According to DFT-LDA, MgRb2CsI5 [Immm] (remark: doubtful) has an average electron effective mass of 0.40 mₑ.
According to DFT (PBEsol), ZnPbNa2F6 [Fm-3m] has an average electron effective mass of 0.75 mₑ.
According to DFT (PBEsol), VNbGaCrO8 [Cm] has an average electron effective mass of 1.26 mₑ.
At the DFT (PBEsol) level, SnKAs [R3m] shows an average electron effective mass of 0.08 mₑ.
According to r2SCAN+rVV10, ordered Sn0.125Si0.875C [P-4m2] (remark: doubtful) has an average electron effective mass of 0.35 mₑ.
At the HSE06 hybrid DFT level, PbZnS2 [R-3m] shows an average electron effective mass of 0.22 mₑ.
At the DFT-LDA level, In5GaP6 [P3m1] (remark: doubtful: the gap is so narrow that the bands may be inverted) shows an average electron effective mass of 0.04 mₑ.
According to r2SCAN meta-GGA, Ag3K3Sb2 [R-3m] has an average electron effective mass of 0.29 mₑ.